{"formula": "pristine Mo(110)", "case": "reaction C6H6 → C6H5* + H* (by C-H scission), supercell area of 1.12 nm²", "xc": "r2SCAN+rVV10", "Bader net atomic charge of the reacting Mo at the saddle point [e]": 0.32, "Bader net atomic charge of the reacting C at the saddle point [e]": -0.42, "Bader net atomic charge of the reacting H at the saddle point [e]": -0.16}
{"formula": "bare W(110)", "case": "reaction MoOF4 → MoF4* + O* at a full inhibitor layer of aniline (bound by aniline → C6H6N* + ½ H2; 2.0 per nm²), 1.48 nm² cell", "xc": "r2SCAN+rVV10", "Bader net atomic charge of the reacting Mo at the saddle point [e]": 1.74, "Bader net atomic charge of the reacting O at the saddle point [e]": -1.15}